We ran HSE06-D3//r2SCAN+rVV10 on adsorbed H2O on β-Si3N4(0001) with surface densities of 6.0 nm⁻² NH2 and 6.0 nm⁻² NH (molecular adsorbate, areal density 0.67 nm⁻²) (remark: not checked against measurements) and found that its adsorption energy (negative if bound) is -0.51 eV.
When SiMe3Cl adsorbed on TiN(111), with a full layer of O in the places of the next N (coverage 1.08 per nm², intact) is calculated with vdW-DF2 (remark: not checked against measurements; an idealized termination), the adsorption energy (negative if bound) is -0.39 eV.
We ran rev-vdW-DF2//r2SCAN+rVV10 on BuNH2 adsorbed on α-cristobalite SiO2(101) with 2.4 OSiMe3 and 2.4 OH per nm² (molecular adsorbate, areal density 0.61 nm⁻²) (remark: not checked against measurements; one of several forms of this termination) and found that its adsorption energy (negative if bound) is -0.89 eV.
When Si(OEt)4 adsorbed on fluorinated wurtzite ZnO(10-10), with 11.9 F per nm² (molecular adsorbate, areal density 0.50 nm⁻²) is calculated with HSE06-D3//r2SCAN+rVV10 (remark: not checked against measurements; the surface is metastable, as it has a lower form; a bond of the surface opens), the adsorption energy (negative if bound) is -1.66 eV.